We ran PBE0-D3(BJ)/SMD//B3LYP-D4 on the wet-etch step in which aqueous F⁻ together with NH4⁺ breaks the Si-O bond of Si(OSiH3)(OH)F-OSiH3 (cluster model for SiO2) (3 further explicit waters, etchant at 1 mol/L, its parts already together, associative path) (remark: this method missed its lab check) and found that its activation free energy at 25 °C (largest rise from the reactants or any earlier minimum) is 68.9 kJ/mol and its log10 of the reaction rate per bond in 1/s from the Eyring equation at 25 °C with the preassociated etchant complex at 1 M is 0.7. We ran ωB97M-V/SMD//B3LYP-D4 on the breaking of the Si-N bond of the SiN_x model cluster Si(NH2)(OH)2-NH2 by the H3PO4/H3O⁺ pair in water (3 further explicit waters, etchant at 1 mol/L, its parts already together, associative path) (remark: this method missed its lab check; ωB97M-V's Si-N barriers are far below those from measured etch rates) and found that its activation free energy at 25 °C (largest rise from the reactants or any earlier minimum) is 34.0 kJ/mol and its log10 of the reaction rate per bond in 1/s from the Eyring equation at 25 °C with the preassociated etchant complex at 1 M is 6.8. We ran ωB97M-V/SMD//B3LYP-D4 on the aqueous cleavage of the Si-O bond of Si(OSiH3)F2-OSiH3 (a cluster model of SiO2) by F⁻ (2 further explicit waters, etchant at 1 mol/L, a second alternative to the lowest path found, associative path) (remark: this method missed its lab check; rough, as a constrained structure stands in for a saddle) and found that its activation free energy at 25 °C (largest rise from the reactants or any earlier minimum) is 65.1 kJ/mol. We ran ωB97M-V/C-PCM//B3LYP-D4 on Si–O bond scission in Si(OSiH3)F2-OSiH3, a molecular model of SiO2, via acidic hydrolysis with H3O⁺ in water (1 further explicit water, etchant at 1 mol/L, an alternative to the lowest path found, associative path) (remark: this method missed its lab check; with so few waters the barrier may be far off) and found that its activation free energy at 25 °C (largest rise from the reactants or any earlier minimum) is 110.3 kJ/mol. When OH⁻-induced Si–Si cleavage of Si(SiH3)(OH)2-SiH3 in water (cluster model for Si) (1 further explicit water, etchant at 1 mol/L, associative path) is calculated with DLPNO-CCSD(T)/CBS//B3LYP-D4 plus ωB97M-V/SMD solvation (remark: this method missed its lab check; with so few waters the barrier may be far off), the activation free energy at 25 °C (largest rise from the reactants or any earlier minimum) is 50.1 kJ/mol and the lg(k/s⁻¹) per bond from Eyring theory at 25 °C and c(etchant) = 1 mol/L is 4.0. We ran r²SCAN-D4/SMD//B3LYP-D4 on the aqueous cleavage of the Si-O bond of SiF3-OGa(OH)2(H2O) (a cluster model of a silicate of Ga) by H3PO4 (3 further explicit waters, etchant at 1 mol/L, associative path) (remark: this method missed its lab check; the metal has fewer neighbors than in many solids, so may react far more easily than its film; the metal may hold too few waters; forms with a further bridge, which can be much lower, were left out) and found that its activation free energy at 25 °C (largest rise from the reactants or any earlier minimum) is 44.4 kJ/mol and its lg(k/s⁻¹) per bond from Eyring theory at 25 °C and c(etchant) = 1 mol/L is 5.0. We ran ωB97M-V/C-PCM//B3LYP-D4 on the aqueous cleavage of the Si-C bond of SiH-CH2 at a corner of the cage Si4(CH2)6, whose other corners bear H (a cluster model of SiC) by HF (3 further explicit waters, etchant at 1 mol/L, direct path with no adduct) (remark: this method missed its lab check) and found that its activation free energy at 25 °C (largest rise from the reactants or any earlier minimum) is 204.2 kJ/mol and its lg(k/s⁻¹) per bond from Eyring theory at 25 °C and c(etchant) = 1 mol/L is -23.0. We ran ωB97M-V/SMD//B3LYP-D4 on the wet-etch step in which aqueous F⁻ together with NH4⁺ breaks the Si-N bond of Si(CH3)3-NHSiH3 (cluster model for SiCN) (3 further explicit waters, etchant at 1 mol/L, its parts already together, associative path) (remark: this method missed its lab check; ωB97M-V's Si-N barriers are far below those from measured etch rates) and found that its activation free energy at 25 °C (largest rise from the reactants or any earlier minimum) is 70.3 kJ/mol and its log10 of the reaction rate per bond in 1/s from the Eyring equation at 25 °C with the preassociated etchant complex at 1 M is 0.5. We ran r²SCAN-D4/SMD//B3LYP-D4 on the aqueous-phase H3PO4 attack that cleaves the Zr–O bond of the Zr-silicate model cluster Zr(OSiH3)2(OH)-OSiH3 (3 further explicit waters, etchant at 1 mol/L, an alternative to the lowest path found, a path on which the metal first binds the new group) (remark: this method missed its lab check; rough, as a constrained structure stands in for a saddle; the metal has fewer neighbors than in many solids, so may react far more easily than its film; the metal may hold too few waters; ωB97M-V's barriers on metals are below measured ones; forms with a further bridge, which can be much lower, were left out) and found that its activation free energy at 25 °C (largest rise from the reactants or any earlier minimum) is 55.0 kJ/mol. We ran PBE0-D3(BJ)/SMD//B3LYP-D4 on Si nitride Si-N bond cleavage by HF2⁻ (Si(OH)3-NH2 cluster, aqueous phase) (6 further explicit waters, etchant at 1 mol/L, associative path) (remark: this method missed its lab check; ωB97M-V's Si-N barriers are far below those from measured etch rates) and found that its activation free energy at 25 °C (largest rise from the reactants or any earlier minimum) is 33.9 kJ/mol and its lg(k/s⁻¹) per bond from Eyring theory at 25 °C and c(etchant) = 1 mol/L is 6.9. We ran PBE0-D3(BJ)/SMD//B3LYP-D4 on solution-phase Si–Cl scission by HF (halogen-etched silicon model cluster Si(SiH3)3–Cl, water as solvent) (3 further explicit waters, etchant at 1 mol/L, associative path) (remark: this method missed its lab check; a lower path may exist) and found that its activation free energy at 25 °C (largest rise from the reactants or any earlier minimum) is 32.6 kJ/mol and its lg(k/s⁻¹) per bond from Eyring theory at 25 °C and c(etchant) = 1 mol/L is 7.1. We ran LC-ωPBE-D3(BJ)/SMD//B3LYP-D4 on Zr–O bond cleavage in Zr(OH)F2-OZr(OH)3 (a cluster model of ZrO2) by HF together with H3O⁺ in aqueous solution (3 further explicit waters, etchant at 1 mol/L, its parts already together, a path on which the metal first binds the new group) (remark: this method missed its lab check; the metal has fewer neighbors than in many solids, so may react far more easily than its film; the metal may hold too few waters; ωB97M-V's barriers on metals are below measured ones; forms with a further bridge, which can be much lower, were left out) and found that its activation free energy at 25 °C (largest rise from the reactants or any earlier minimum) is 57.5 kJ/mol and its log10 of the reaction rate per bond in 1/s from the Eyring equation at 25 °C with the preassociated etchant complex at 1 M is 2.7. We ran PBE0-D3(BJ)/SMD//B3LYP-D4 on the aqueous cleavage of the Si-O bond of SiF-O at a bridgehead of the cage Si(OSiH2O)3SiH (a cluster model of SiO2) by H3PO4 (3 further explicit waters, etchant at 1 mol/L, associative path) (remark: this method missed its lab check) and found that its activation free energy at 25 °C (largest rise from the reactants or any earlier minimum) is 61.3 kJ/mol and its lg(k/s⁻¹) per bond from Eyring theory at 25 °C and c(etchant) = 1 mol/L is 2.1. We ran ωB97M-V/SMD//B3LYP-D4 on the aqueous oxidation of the Si-Si bond of SiH-Si at a corner of a ten-atom cage cut from silicon and capped with H, as on a (111) face (a cluster model of silicon) by peracetic acid with HF (3 further explicit waters, etchant at 1 mol/L, its parts already together, multistep oxidation) (remark: this method missed its lab check) and found that its activation free energy at 25 °C (largest rise from the reactants or any earlier minimum) is 117.5 kJ/mol and its log10 of the reaction rate per bond in 1/s from the Eyring equation at 25 °C with the preassociated etchant complex at 1 M is -7.8. We ran ωB97M-V/SMD//B3LYP-D4 on Si nitride Si-N bond cleavage by H2PO4⁻ (Si(NHSiH3)2(NH2)-NH2 cluster, aqueous phase) (3 further explicit waters, etchant at 1 mol/L, an alternative to the lowest path found, associative path) (remark: this method missed its lab check; ωB97M-V's Si-N barriers are far below those from measured etch rates) and found that its activation free energy at 25 °C (largest rise from the reactants or any earlier minimum) is 33.5 kJ/mol. When the attack of HF(aq) that breaks the Si–N bond of Si(NHSiH3)(NH2)2-NH2 (a cluster representing silicon nitride) (3 further explicit waters, etchant at 1 mol/L, associative path) is calculated with r²SCAN-D4/SMD//B3LYP-D4 (remark: this method missed its lab check; ωB97M-V's Si-N barriers are far below those from measured etch rates), the activation free energy at 25 °C (largest rise from the reactants or any earlier minimum, on or off the pathway) is 22.4 kJ/mol and the lg(k/s⁻¹) per bond from Eyring theory at 25 °C and c(etchant) = 1 mol/L is 8.9.